When C substituting for O in wurtzite ZnO (charge 0, spin 1, about C1 symmetry, nucleus: Zn with 3 O at 1.96 to 1.98 Å and 1 C at 2.05 Å, 2.05 Å from the atom with the most spin) is calculated with HSE06 (remark: the isotropic part lacks core polarization), the isotropic ⁶⁷Zn hyperfine coupling a is 24.4 MHz and the axial ⁶⁷Zn hyperfine coupling b (A∥ = a + 2b) is 5.25 MHz.